- gaseous MoCl4I, name: tetrachloroiodomolybdenum: ωB97X-D3(BJ) ∠(Cl–Mo–I)_max 117 deg